Simulation summary

1. Be$_{2}$LiNa$_{3}$S$_{4}$ (#8): DFT (PBEsol) v$_{t}$ (polycrystal) 2.321 km/s, Debye temperature derived from elastic moduli 301.3 K